First-principles data

## BaZnSnSi2 (space group I-4m2, tetragonal)
rev-vdW-DF2 results
volume: 24.3 Å³/atom

## CaSn2S3 (space group I4/mmm), +1.5% uniaxial strain along [100]
GGA-PBEsol results
volume: 23.6 Å³/atom